Simulation summary

Ru diffusion within the Σ5 symmetric tilt grain boundary with (210) boundary plane and [001] tilt axis in fcc Ir
functional: DFT-PBEsol
remark: the same calculation in r2SCAN missed its lab check
migration barrier of the pair of substitutional Ru and a vacancy on Ir sites (along [001]): 1.41 eV
migration barrier of the pair of substitutional Ru and a vacancy on Ir sites (along [1-20]): 1.79 eV
migration barrier of the Ru interstitial or interstitialcy (along [001]): 1.41 eV
migration barrier of the Ru interstitial or interstitialcy (along [1-20]): 1.63 eV